Computed values

| Formula | Space group | Theory | Volume [Å³ per atom] |
|---|---|---|---|
| Ta3NbFe12 | Im-3m | PBEsol | 11.9 |
| Bi1 N1 Sc3 | R-3m | HSEsol | 17.5 |